DFT results

Crystal  Symmetry  Method  Theoretical bandgap [eV]
Mn1 O6 Ti1 V2  P1  hybrid DFT (HSE06)  2.28